Computed values

hydroxylated monoclinic HfO2(-111), with 2.3 terminal OH and 2.3 bridging OH per nm², C atom (in C3H8HfN; bonded to 3 H and N) of the adsorbed product of the step O-H* + (O)2Hf(NEtMe)2* → (O)3Hf(NEtMe)* + HNEtMe (earlier: Hf(NEtMe)4 binds at O-H and loses NEtMe as HNEtMe, then the grafted group loses NEtMe as HNEtMe to another O-H), coverage 0.76 per nm² | PBEsol ΔSCF on r2SCAN+rVV10 geometries (remark: its lab check passed, but had no case like this; the product may have lower forms) | C 1s core ionization energy (relative to the vacuum level of the surface with no adsorbate, calibrated using one experimental peak): 290.71 eV
amorphous SiO<sub>2</sub> surface at a coverage of 4.1 OH per nm², C atom (in C4H10Al; bonded to 2 H, C and Al; one of 2 alike) of reacted AlEt3 (split into C4H10Al (on O) and C2H5 (on Si)), adsorbed at an areal density of 0.69/nm² | PBEsol ΔSCF on r2SCAN+rVV10 geometries (remark: its lab check passed, but had no case like this; one small patch, and a learned potential made the glass; the surface is metastable, as it has a lower form; other products may be lower) | C 1s core ionization energy (relative to the vacuum level of the surface with no adsorbate, calibrated using one experimental peak): 289.35 eV
clean Mo(110) surface, C atom (in C11H13Hf; bonded to 2 C and Hf, and to 2 Mo of the surface) of reacted HfCp2Me2 (split into C11H13Hf (on Mo) and CH3 (on Mo)), adsorbed at an areal density of 0.89/nm² | RPBE ΔSCF on r2SCAN+rVV10 geometries (remark: its lab check passed, but had no case like this; other products may be lower) | C 1s XPS peak position on a Fermi-referenced binding-energy scale calibrated with one measured line: 284.17 eV
bare W(110), C atom (bonded to 2 H, C and Ru, and to 2 W of the surface) of intact adsorbed (2,4-dimethylpentadienyl)(ethylcyclopentadienyl)ruthenium, coverage 0.88 per nm² | RPBE ΔSCF on r2SCAN+rVV10 geometries (remark: its lab check passed, but had no case like this; partly dissociated, with a bond stretched by over 18%) | C 1s XPS peak position on a Fermi-referenced binding-energy scale calibrated with one measured line: 284.64 eV
bare Rh(111), C atom (bonded to 3 H and O) of intact adsorbed SiMe3(OMe), coverage 1.01 per nm² | r2SCAN ΔSCF on r2SCAN+rVV10 geometries (remark: its lab check passed, but had no case like this) | C 1s XPS peak position on a Fermi-referenced binding-energy scale calibrated with one measured line: 285.98 eV
clean NiSi(010) (Pnma setting, b the shortest axis), C atom (bonded to 2 O and C, and to Si of the surface) of intact adsorbed EtCOOH, adsorbed at an areal density of 0.89/nm² | PBEsol ΔSCF on r2SCAN+rVV10 geometries (remark: its lab check passed, but had no case like this; the thin slab distorts; the surface is metastable, as it has a lower form; at best metastable, as a reacted form is lower; a bond of the surface opens) | C 1s XPS peak position on a Fermi-referenced binding-energy scale calibrated with one measured line: 286.77 eV
hydroxylated alpha-phase Al<sub>2</sub>O<sub>3</sub> (0001) with 15.3 × 10¹⁴ bridging OH groups per cm², C atom (bonded to 3 H and In; one of 3 alike) of intact adsorbed InMe3, adsorbed at an areal density of 0.73/nm² | PBEsol ΔSCF on r2SCAN+rVV10 geometries (remark: its lab check passed, but had no case like this) | C 1s core ionization energy (relative to the vacuum level of the surface with no adsorbate, calibrated using one experimental peak): 288.04 eV
clean Ir(111) surface, C atom (in C5H5; bonded to H and 2 C, and to Ir of the surface; C-C 1.43 to 1.49 Å, C-surface Ir 2.18 Å; one of 4 alike) of the adsorbed product of the step RuCp2 → Ru(C5H5)* + C5H5*, adsorbed at an areal density of 0.98/nm² | r2SCAN ΔSCF on r2SCAN+rVV10 geometries (remark: its lab check passed, but had no case like this; the product may have lower forms) | C 1s XPS peak position on a Fermi-referenced binding-energy scale calibrated with one measured line: 284.31 eV
bare (100)-oriented silicon surface with asymmetric dimers in a primitive (2×2) pattern, C atom (bonded to O and Mo; C-O 1.14 Å, C-Mo 2.07 Å; one of 3 alike) of intact adsorbed Mo(CO)6, adsorbed at an areal density of 0.85/nm² | r2SCAN ΔSCF on r2SCAN+rVV10 geometries (remark: its lab check passed, but had no case like this; at best metastable, as a reacted form is lower; less sure, as electrons probably drifted into a level that the hole pulls down) | C 1s core ionization energy (relative to the vacuum level of the surface with no adsorbate, calibrated using one experimental peak): 292.15 eV
clean Ru(0001) surface, C atom (bonded to N and 2 C) of intact adsorbed aniline, adsorbed at an areal density of 0.99/nm² | RPBE ΔSCF on r2SCAN+rVV10 geometries (remark: its lab check passed, but had no case like this) | C 1s XPS peak position on a Fermi-referenced binding-energy scale calibrated with one measured line: 285.83 eV
pristine MgO(100), C atom (bonded to H and 2 C; one of 5 alike) of intact adsorbed aniline, adsorbed at an areal density of 0.71/nm² | PBEsol ΔSCF on r2SCAN+rVV10 geometries | C 1s core ionization energy (relative to the vacuum level of the surface with no adsorbate, calibrated using one experimental peak): 289.65 eV
pristine AlN(10-10), C atom (in C2H3O2; bonded to 2 O and C) of reacted acetic acid (split into C2H3O2 (on Al) and H (on N)), adsorbed at an areal density of 1.08/nm² | PBEsol ΔSCF on r2SCAN+rVV10 geometries (remark: its lab check passed, but had no case like this; other products may be lower; less sure, as electrons probably drifted into a level that the hole pulls down) | C 1s core ionization energy (relative to the vacuum level of the surface with no adsorbate, calibrated using one experimental peak): 293.78 eV
bare TiN(100), C atom (bonded to H and 2 C, and to Ti of the surface; C-C 1.48 Å, C-surface Ti 2.26 Å) of intact adsorbed pyridine, coverage 0.86 per nm² | PBEsol ΔSCF on r2SCAN+rVV10 geometries (remark: its lab check passed, but had no case like this) | C 1s XPS peak position on a Fermi-referenced binding-energy scale calibrated with one measured line: 283.92 eV
amorphous InGaZnO<sub>4</sub> surface at a coverage of 6.9 OH per nm², C atom (in C6H15O3Si; bonded to 2 H, O and C; C-O 1.44 Å, C-C 1.51 Å; one of 2 alike) of the adsorbed product of the step O-H* + Si(OEt)4 → O-Si(OEt)3* + EtOH, adsorbed at an areal density of 0.86/nm² | PBEsol ΔSCF on r2SCAN+rVV10 geometries (remark: its lab check passed, but had no case like this; one small patch, and a learned potential made the glass; the surface is metastable, as it has a lower form; the product may have lower forms) | C 1s core ionization energy (relative to the vacuum level of the surface with no adsorbate, calibrated using one experimental peak): 291.44 eV
gaseous propane (C3H8), C atom (bonded to 3 H and C; one of 2 alike), molecule in vacuo | RPBE ΔSCF on r2SCAN+rVV10 geometries | E<sub>B</sub>(C 1s) (E<sub>vac</sub> = 0, calibrated to one experimental line): 290.51 eV | ΔBE(C 1s) vs. gas-phase CH<sub>4</sub> (reference C bonded to 4 H): -0.33 eV
gaseous triethylgallium (GaEt3), C atom (bonded to 3 H and C; one of 3 alike), molecule in vacuo | r2SCAN ΔSCF on r2SCAN+rVV10 geometries (remark: its lab check passed, but lacked some of these elements) | E<sub>B</sub>(C 1s) (E<sub>vac</sub> = 0, calibrated to one experimental line): 290.32 eV | ΔBE(C 1s) vs. gas-phase CH<sub>4</sub> (reference C bonded to 4 H): -0.52 eV | C 1s initial-state shift vs. C bound to 4 H in CH<sub>4</sub>(g): 0.18 eV | core-hole screening part of the C 1s CLS relative to C coordinated to 4 H in an isolated CH<sub>4</sub> molecule: -0.70 eV